Formula  Case  Method  Remark  Result
amorphous SiO2 with 4.1 OH per nm², carrying the product of O-H* + RuCpEt(CO)2 → O-Ru(C5H5)(CO)2* + C2H6  reaction Ru(C5H5)(CO)2* + H2 → RuH(CO)2* + CpH, 1.45 nm² slab cell, gas phase at 10 Pa  transition-state theory on ωB97M-V//r2SCAN+rVV10  not checked against measurements; one patch of a glass that a learned potential made; other bonds change too; the precursor's own reaction is doubtful; the slab has a lower form; with estimated vibrations  log10 of net reaction events per site per second at 150 °C, disregarding competing reactions -17.7; log10 of net reaction events per site per second at 250 °C, disregarding competing reactions -13.6; log10 of net reaction events per site per second at 350 °C, disregarding competing reactions -10.8; log10 of net reaction events per site per second at 450 °C, disregarding competing reactions -8.8
TiN (100), bare  reaction imidazole → N2C3H3* + H* (by N-H scission, with the H going to the surface's N), 1.16 nm² slab cell, gas phase at 10 Pa  transition-state theory on rev-vdW-DF2//r2SCAN+rVV10  this method missed its lab check on sticking probabilities; its electronic state is in doubt; the product can fall back, so it assumes a further step that takes 1 s; with estimated vibrations  log10 of net reaction events per site per second at 150 °C, disregarding competing reactions -6.4; log10 of net reaction events per site per second at 250 °C, disregarding competing reactions -7.7; log10 of net reaction events per site per second at 350 °C, disregarding competing reactions -8.6; log10 of net reaction events per site per second at 450 °C, disregarding competing reactions -9.2
amorphous Si3N4, surface groups: 4.3 NH2/nm² + 4.3 NH/nm²  reaction N-H* + HfCl4 → N-HfCl3* + HCl at a full inhibitor layer of 1,2-ethanedithiol (bound by ethanedithiol + NH2* → C2H5S2* + NH3; 3.4 per nm²), 1.16 nm² slab cell, gas phase at 10 Pa  transition-state theory on HSE06-D3(BJ)//r2SCAN+rVV10  not checked against measurements; from a constrained structure, not a true saddle; its edge-sharing tetrahedra may be unusually reactive; one patch of a glass that a learned potential made; the reference layer relaxed to a lower form; the slab has a lower form; with estimated vibrations  log10 of net reaction events per site per second at 150 °C, disregarding competing reactions -10.2; log10 of net reaction events per site per second at 250 °C, disregarding competing reactions -7.4; log10 of net reaction events per site per second at 350 °C, disregarding competing reactions -6.4
a-Al2O3 (7.2 OH/nm²)  reaction O-H* + ZnEt2 → O-ZnEt* + C2H6 (ZnEt2 = diethylzinc), 1.11 nm² slab cell, gas phase at 10 Pa  transition-state theory on ωB97M-V//r2SCAN+rVV10  r2SCAN+rVV10 missed its lab check on sticking probabilities; one patch of a glass that a learned potential made; the slab has a lower form  log10 of net reaction events per site per second at 150 °C, disregarding competing reactions 4.3; log10 of net reaction events per site per second at 250 °C, disregarding competing reactions 4.1; log10 of net reaction events per site per second at 350 °C, disregarding competing reactions 3.5; log10 of net reaction events per site per second at 450 °C, disregarding competing reactions 2.9
clean Mo(110)  reaction SiPh(OMe)3 → C9H13O3Si* + H* (by C-H scission; SiPh(OMe)3 = trimethoxy(phenyl)silane), 1.12 nm² slab cell, gas phase at 10 Pa  transition-state theory on r2SCAN+rVV10  this method missed its lab check on sticking probabilities; crowded by its periodic images; with estimated vibrations  log10 of net reaction events per site per second at 150 °C, disregarding competing reactions 3.0; log10 of net reaction events per site per second at 250 °C, disregarding competing reactions 4.1; log10 of net reaction events per site per second at 350 °C, disregarding competing reactions 4.2; log10 of net reaction events per site per second at 450 °C, disregarding competing reactions 4.1
amorphous HfO2 with 6.7 OH per nm²  reaction [I]* + HfCp(NMe2)3 → NMe2* + [I]Hf(C5H5)(NMe2)2 (HfCp(NMe2)3 = (cyclopentadienyl)tris(dimethylamido)hafnium) at a full inhibitor layer of iodoethane (bound by EtI → C2H5* + I*; 1.7 per nm²), less one molecule per cell,, 1.19 nm² cell, gas at 10 Pa  transition-state theory on optB88-vdW//r2SCAN+rVV10  not checked against measurements; in the adsorbed product the ligand only bridges to the surface; one patch of a glass that a learned potential made; other bonds change too; with estimated vibrations  log10 of net reaction events per site per second at 150 °C, disregarding competing reactions -8.3; log10 of net reaction events per site per second at 250 °C, disregarding competing reactions -5.6; log10 of net reaction events per site per second at 350 °C, disregarding competing reactions -5.3
clean Ru(0001)  reaction AcOH → OAc* + H* (by O-H scission; AcOH = acetic acid), 1.01 nm² slab cell, gas phase at 10 Pa  transition-state theory on rev-vdW-DF2//r2SCAN+rVV10  this method missed its lab check on sticking probabilities; assumes that the H is carried off; with estimated vibrations  log10 of net reaction events per site per second at 150 °C, disregarding competing reactions 4.5; log10 of net reaction events per site per second at 250 °C, disregarding competing reactions 4.5; log10 of net reaction events per site per second at 350 °C, disregarding competing reactions 4.4; log10 of net reaction events per site per second at 450 °C, disregarding competing reactions 4.3
clean W(110)  reaction Ru(tmm)(CO)3 → C7H5O3Ru* + H* (by C-H scission; Ru(tmm)(CO)3 = tricarbonyl(trimethylenemethane)ruthenium) at a full inhibitor layer of trimethoxy(propyl)silane (bound by Si(nPr)(OMe)3 → SiC5H13O2* + CH2O* + ½ H2; 2.0 per nm²), less one molecule per cell,, 1.48 nm² slab cell, gas phase at 10 Pa  transition-state theory on rev-vdW-DF2//r2SCAN+rVV10  not checked against measurements; the reference layer relaxed to a lower form; with estimated vibrations  log10 of net reaction events per site per second at 150 °C, disregarding competing reactions 4.2; log10 of net reaction events per site per second at 250 °C, disregarding competing reactions 4.2; log10 of net reaction events per site per second at 350 °C, disregarding competing reactions 4.1